DFT results

## clean Ru(0001) surface, reaction Hf(NMe2)4 → Hf(NMe2)3* + NMe2* (Hf(NMe2)4 = tetrakis(dimethylamido)hafnium) at a full inhibitor layer of (dimethylamino)dimethyl(octyl)silane (bound by SiMe2(nOct)(NMe2) → SiC12H28N* + ½ H2; 1.9 per nm²), supercell area 1.57 nm², p_gas = 10 Pa
transition-state theory on r²SCAN+rVV10 results
remark: not checked against measurements; from a constrained structure, not a true saddle; the inhibitors move aside, over an unknown barrier; with estimated vibrations
log₁₀ of the Arrhenius prefactor for the surface reaction starting from the adsorbed state, in s⁻¹, at 250 °C: 8.6

## monoclinic HfO₂(1̄11) hydroxylated to 2.3 OH/nm² at terminal sites and 2.3 OH/nm² at bridging sites, reaction O-H* + Ru(tmm)(CO)3 → O-Ru(CO)3(tmm·H)* (Ru(tmm)(CO)3 = tricarbonyl(trimethylenemethane)ruthenium), supercell area 1.31 nm², p_gas = 10 Pa
transition-state theory on r²SCAN+rVV10 results
remark: this method missed its lab check on sticking probabilities; a lower path may exist; the adsorbed and transition states count from slightly different forms of the surface; the reference surface relaxed to a lower form; the surface rearranged as it relaxed; with estimated vibrations
log₁₀ of the Arrhenius prefactor for the surface reaction starting from the adsorbed state, in s⁻¹, at 250 °C: 11.7
log10 of the first-order rate constant for reaction of the adsorbed species, in s⁻¹, at 250 °C: -0.6

## amorphous SiO₂ surface with an OH density of 4.1 nm⁻², reaction O-[C3H9Si]* + SiH2I2 → O-SiH2I* + [C3H9Si]I at a full inhibitor layer of (dimethylamino)trimethylsilane (bound by SiMe3(NMe2) + H* → SiC3H9* + C2H7N; 2.8 per nm²), less one molecule per cell,, supercell area 1.45 nm², p_gas = 10 Pa
transition-state theory on r²SCAN+rVV10 results
remark: not checked against measurements; one patch of a glass that a learned potential made; the slab has a lower form; with estimated vibrations
log₁₀ of the Arrhenius prefactor for the surface reaction starting from the adsorbed state, in s⁻¹, at 400 °C: 12.0
log10 of the first-order rate constant for reaction of the adsorbed species, in s⁻¹, at 400 °C: -5.2

## clean W(110) surface, reaction Hf(NMe2)4 → Hf(NMe2)3* + NMe2* (Hf(NMe2)4 = tetrakis(dimethylamido)hafnium) at a full inhibitor layer of (tert-butyl)(dimethylamino)dimethylsilane (bound by SiMe2(tBu)(NMe2) → SiC8H20N* + ½ H2; 2.0 per nm²), supercell area 1.48 nm², p_gas = 10 Pa
transition-state theory on r²SCAN+rVV10 results
remark: not checked against measurements; a higher saddle may lie on the way; the inhibitors move aside, over an unknown barrier; with estimated vibrations
log₁₀ of the Arrhenius prefactor for the surface reaction starting from the adsorbed state, in s⁻¹, at 250 °C: 8.2
log10 of the first-order rate constant for reaction of the adsorbed species, in s⁻¹, at 250 °C: -21.8